Calculated properties

Q: What does rVV10 give for ordered Sn₀.₂₅Ge₀.₇₅S (#156)?
A: The lowest zone-center optical phonon frequency (negative if imaginary) is 64.76 cm^-1.

Q: What does r2SCAN give for ordered Cs₀.₇₅Rb₁.₂₅S (#6)?
A: The calculated VBM–CBM gap is 2.49 eV.